orthorhombic PtPdGeSi(100) slab (Pmn2_1), slab thickness = 7.2 Å
functional: DFT-r2SCAN
density of states within about 0.2 eV of the Fermi level: 0.420 states/eV per atom

M'-type YTaO4(010) slab, slab thickness = 10.8 Å
functional: DFT-PBE
ionization potential: 7.6 eV